First-principles data

r²SCAN+rVV10 predicts that α-cristobalite SiO₂(101) with 4.9 NH₂ per nm² and adsorbed BCl₃ (molecular adsorption, coverage 0.61 nm⁻²) (remark: the surface is metastable, as it has a lower form) has an E_def,surf of 0.58 eV, an energy cost of distorting the adsorbate from its free geometry to its adsorbed geometry of 1.36 eV, an interaction energy (E_int) of the distorted fragments, adsorbate and surface of -3.56 eV, a non-local dispersion part of the adsorption energy of -0.28 eV, a ΔZPE_ads of 0.03 eV and a maximum adsorbate vibrational wavenumber (harmonic approximation) of 970 cm-1.